PET-OMAD-S (machine-learned potential) gives InSc2AlN4 (P3m1, no. 156) a formation energy per atom of -1.20 eV per atom.

PBEsol gives MgHgO10 (C2/m) a formation energy per atom of 0.20 eV per atom.

PET-OMat-S (machine-learned potential) gives Cd3Zn2Se4Te (Cm, no. 8) a formation energy per atom of -0.61 eV per atom.

MACE-MPA-0 (machine-learned potential) predicts that Al4B4Sb5As3 (P3m1, no. 156) has a formation energy per atom of 0.14 eV per atom.

MACE-MPA-0 (machine-learned potential) predicts that BiSbAs2O10 (P-1) has a formation energy per atom of -1.25 eV per atom.

PET-OMat-S (machine-learned potential) gives NbMnC (I-4m2) a formation energy per atom of -0.08 eV per atom.

PBE predicts that PbSrNF (R3m, no. 160) (remark: doubtful: it includes the strain energy of another functional's geometry) has a formation energy per atom of -1.42 eV per atom.

PBEsol predicts that In3GaP4 (Cm) has a formation energy per atom of -0.24 eV per atom.